## PtCaGeO₆ [P3̄1c, trigonal]
r2SCAN results
average electron effective mass: 8.10 m₀

## SrHfAs₂O₈ [P3̄, trigonal]
r2SCAN results
average electron effective mass: 0.54 m₀